{"formula": "Ac2 Cu2 O2 S1 Se1", "sg": "#74", "xc": "DFT (r2SCAN)", "conduction-band effective mass [m₀]": 0.33}